| crystal | space group | system | functional | remark | result |
|---|---|---|---|---|---|
| NiSnSb2 | R3m, rhombohedral | - | TPSS | - | density of states within about 0.4 eV of the Fermi level 0.620 states/eV per atom |
| TaS2 | - | Ta-site Sb (Sb_Ta) in a sheet, substituted fraction x = 1/12 | DFT-PBE | - | density of states within about 0.4 eV of the Fermi level 0.405 states/eV per atom |
| Ni3Sn | Pmmn | - | DFT-r2SCAN | - | density of states within about 0.4 eV of the Fermi level 0.753 states/eV per atom |
| BaCuZnAs2 | I-4m2, tetragonal | Zn-site Ni (Ni_Zn), x_Ni = 11.1% | DFT-PBE | - | density of states within about 0.4 eV of the Fermi level 0.416 states/eV per atom |
| CaZn2Sb2 | P-3m1, trigonal | Sb-site S (S_Sb), substituted fraction x = 1/12 | DFT-PBEsol | - | density of states within about 0.4 eV of the Fermi level 0.176 states/eV per atom |
| TaMoS4 | C2/m, monoclinic | - | rev-vdW-DF2 | doubtful | density of states within about 0.4 eV of the Fermi level 0.428 states/eV per atom |
| CoTe2 | Pnnm | neutral H interstitial, 24-atom cell | DFT-r2SCAN | - | density of states within about 0.4 eV of the Fermi level 0.743 states/eV per atom |
| VPt3 | Pm-3m | Ti substituting for V, 12.5% Ti | DFT (LDA) | - | density of states within about 0.4 eV of the Fermi level 1.027 states/eV per atom; spin polarisation near the Fermi level 58.81 %; net spin moment of the cell 8.802 μB; largest spin moment on one atom 1.314 μB |
| NaPt3B | P6/mmm | neutral H interstitial, 30-atom cell | DFT-PBEsol | - | density of states within about 0.4 eV of the Fermi level 0.277 states/eV per atom |
| Ca3LaSi8 | P-4m2 | - | PW91 | - | density of states within about 0.4 eV of the Fermi level 0.289 states/eV per atom |
| NbWS2Se2 | P3m1, trigonal | Se-site P (P_Se) (next to 3 Nb), substituted fraction x = 1/8 | DFT-PBE | - | density of states within about 0.4 eV of the Fermi level 0.409 states/eV per atom |
| body-centered cubic Nb | - | neutral interstitial H atom (H_i), 32-atom simulation cell | DFT-PBEsol | - | density of states within about 0.4 eV of the Fermi level 1.271 states/eV per atom |